Simulation summary

1. cubic DyPtPb (F-43m), cell parameters taken from DyAuPb: HSE calculated E_gap 0.00 eV
2. hexagonal WV2S4Se2 (P-6m2), cell parameters taken from WTa2S4Se2: PBEsol+DMFT calculated E_gap 0.00 eV
3. orthorhombic ordered InP0.4Sb0.6 (Imm2), cell parameters taken from In5As2Sb3: AM05 calculated E_gap 0.00 eV
4. Ag4SiGeSe2Te4 (Cm): r²SCAN calculated E_gap 0.27 eV
5. monoclinic ordered Sn0.75Ge0.25Te (P2/c), +3% [001] uniaxial strain, lateral dimensions fixed: HSE calculated E_gap 0.37 eV
6. monoclinic Ca3Ga4Si2 (C2/m), under uniaxial strain of +1% in the [100] direction: GGA-PBEsol calculated E_gap 0.00 eV
7. tetragonal Hf2VW3 (P4/mmm), cell parameters taken from Ta2VW3: PBEsol+DMFT calculated E_gap 0.00 eV
8. tetragonal AgCuAl2S4 (I-42m): r²SCAN calculated E_gap 1.85 eV